{"formula": "unsupported (101) nanosheet comprising 8 cationic layers of orthorhombic Pca21-Hf0.5Zr0.5O2", "case": "polar axis c, Hf and Zr in alternate planes, 1×2 cell, with 1 × (OH⁻ added on the positive face and H⁺ added on the negative face) per 74 Å² cell", "xc": "r2SCAN+rVV10", "remark": "not checked against measurements", "average M–O_2c bond length on the negative polar face [Å]": 2.01, "average Bader charge of O bonded to 2 cations at the negative polar face [e]": -1.25, "average M–O_3c bond length on the negative polar face [Å]": 2.12, "average Bader charge of O bonded to 3 cations at the negative polar face [e]": -1.31, "average cation–OH bond length for 1-fold coordinated OH on the negative polar surface [Å]": 1.94, "average Bader charge q_B of OH attached to 1 cation on the negatively polarised face [e]": -0.65}
{"formula": "a free-standing (111) film of 5 cation layers cut from monoclinic (P21/c) ZrO2", "case": "in-plane lattice relaxed, with areas as cut, bare", "xc": "r2SCAN+rVV10", "remark": "not checked against measurements", "mean d(M–O_2c) at the surface [Å]": 2.00, "mean Bader charge of 2-coordinate oxygen at the surface [e]": -1.26, "mean d(M–O_3c) at the surface [Å]": 2.15, "mean Bader charge of 3-coordinate oxygen at the surface [e]": -1.33, "mean d(M–O_4c) at the surface [Å]": 2.21, "mean Bader charge of 4-coordinate oxygen at the surface [e]": -1.35}
{"formula": "a free-standing (010) film of 6 cation layers cut from polar orthorhombic (Pca21) HfO2", "case": "polar axis c, at +1.5% biaxial strain, bare", "xc": "r2SCAN+rVV10", "remark": "not checked against measurements; it may have no barrier to the lower form; only metastable", "mean d(M–O_2c) at the surface [Å]": 1.97, "mean Bader charge of 2-coordinate oxygen at the surface [e]": -1.22, "mean d(M–O_4c) at the surface [Å]": 2.23, "mean Bader charge of 4-coordinate oxygen at the surface [e]": -1.37}